First-principles data

YAuTe2 (R-3m); HSE06; lowest q = 0 optical phonon frequency ν_opt (minus sign if imaginary) 45.28 1/cm
Mg2Sc2MoWO8 (C2/m, monoclinic), under an applied pressure of 5 GPa; PET-OMat-S (machine-learned potential) (remark: not the ground state; doubtful: it relaxed to a cell whose proportions differ from the given one's by over 8%); lowest q = 0 optical phonon frequency ν_opt (minus sign if imaginary) 101.8 1/cm
Sc3RuAg2 (P4/mmm, tetragonal), uniaxial strain ε = +2% along [001]; PET-OMat-S (machine-learned potential); lowest q = 0 optical phonon frequency ν_opt (minus sign if imaginary) 72.48 1/cm
TaTiSi2As2 (P4mm, tetragonal); PBEsol; lowest q = 0 optical phonon frequency ν_opt (minus sign if imaginary) 115.2 1/cm; phonon-limited in-plane resistivity ρab at 300 K 16.59 uOhm cm; phonon-limited electrical resistivity ρc at 300 K 71.37 uOhm cm; EPC constant λ 0.298; electron MFP at 300 K 10.51 nm
Hf3TiC4 (P4/mmm, tetragonal); PET-MAD-S 1.6 (machine-learned potential); lowest q = 0 optical phonon frequency ν_opt (minus sign if imaginary) 101.9 1/cm
WMnMoAl (F-43m, cubic); r2SCAN; lowest q = 0 optical phonon frequency ν_opt (minus sign if imaginary) 174.5 1/cm
SrInF5 (P-1, triclinic); PET-MAD-S 1.6 (machine-learned potential); lowest q = 0 optical phonon frequency ν_opt (minus sign if imaginary) -135.1 1/cm
Zn7S3Te4 (Imm2, orthorhombic); MACE-MPA-0 (machine-learned potential); lowest q = 0 optical phonon frequency ν_opt (minus sign if imaginary) 32.99 1/cm
HP-Bi2O3 (P31c), -0.8% biaxial strain in the (10-10) plane; PBEsol; lowest q = 0 optical phonon frequency ν_opt (minus sign if imaginary) 41.59 1/cm; mean electronic dielectric constant ε∞ 7.881; direction-averaged n(0) 2.807; vs measured: unstrained Bi2O3 (P21/c): refractive index = 2.48 (at 580 nm)
Y2S2Se (Immm, orthorhombic), +6.75% shear deformation between [010] and [100]; PET-OMAD-S (machine-learned potential); lowest q = 0 optical phonon frequency ν_opt (minus sign if imaginary) 61.22 1/cm
CsKNaSb (P-3m1, trigonal); MACE-MPA-0 (machine-learned potential); lowest q = 0 optical phonon frequency ν_opt (minus sign if imaginary) 32.60 1/cm
CsCuSe (Cmcm), -1.2% uniaxial strain along [100]; MACE-MPA-0+D3(BJ) (machine-learned potential); lowest q = 0 optical phonon frequency ν_opt (minus sign if imaginary) 25.15 1/cm